Relaxed structures from a DFT study of the aqueous cleavage of the Ge-Ge bond of Ge(GeH3)(OH)2-GeH3 (a cluster model of germanium) by HF with HCl; 3 further explicit waters, its parts already together

They can include metastable forms and fragments. Learned potentials proposed many of the starting structures.

The reactants' complex (1 Cl, 1 F, 3 Ge, 16 H and 5 O atoms, singlet), relaxed in B3LYP-D4 in a continuum of water:
26
pbc="F F F"
O 0.643 -1.195 0.448
Ge 0.166 0.482 1.231
O -0.48 1.403 -0.221
Ge 2.328 1.418 1.891
Ge -1.796 -0.051 2.586
F -2.751 1.17 -1.031
Cl 1.154 1.21 -2.837
O -1.21 -2.325 -0.852
O -1.504 -0.573 -2.892
O 2.611 -0.948 -1.167
H -1.81 1.268 -0.664
H 0.123 1.414 -1.011
H 3.063 0.365 2.733
H 2.053 2.685 2.715
H 3.111 1.752 0.613
H -2.68 -0.993 1.754
H -1.316 -0.737 3.873
H -2.526 1.263 2.9
H -2.032 -2.264 -0.339
H 1.459 -1.14 -0.178
H -1.341 -1.722 -1.635
H -0.125 -1.676 -0.066
H -0.659 -0.072 -2.948
H -2.107 0.044 -2.435
H 3.372 -0.548 -0.715
H 2.254 -0.234 -1.755
